Calculated properties

Q: What does detailed balance with unit sticking on RPBE//rev-vdW-DF2 give for Al(CH<sub>2</sub>CHCH<sub>2</sub>)(C<sub>2</sub>H<sub>5</sub>)<sub>2</sub> on Al-terminated Ni<sub>2</sub>Al<sub>3</sub>(10-11) (remark: the same calculation in rev-vdW-DF2 missed its lab check on binding energies)?
A: The log10 of the rate constant for desorption in s⁻¹ at 200 °C is 8.6, the log10 of the rate constant for desorption in s⁻¹ at 300 °C is 10.4 and the log10 of the rate constant for desorption in s⁻¹ at 400 °C is 11.7.

Task: estimate the detailed balance with unit sticking on rev-vdW-DF2 result for adsorbed CH<sub>2</sub>NCCH on θ-CuAl<sub>2</sub>(101) with mixed Al/Cu termination (remark: this method missed its lab check on binding energies).
Answer: log10 of the rate constant for desorption in s⁻¹ at 200 °C -8.4, log10 of the rate constant for desorption in s⁻¹ at 300 °C -3.7 and log10 of the rate constant for desorption in s⁻¹ at 400 °C -0.4